{"compound": "Sr2CdO3", "space_group": "Imm2, no. 44", "method": "OFR2", "remark": "doubtful", "directional harmonic mean hole mass ⟨1/mh*⟩⁻¹ [m0]": 1.325}